Computed values

Cs2MgH4 [I4/mmm, no. 139]; r²SCAN0; calculated direct gap Eg,dir: 5.252 eV
Fe5Zn [Cmmm, no. 65]; DFT (PBEsol); magnetization M: 1.84 μ_B/atom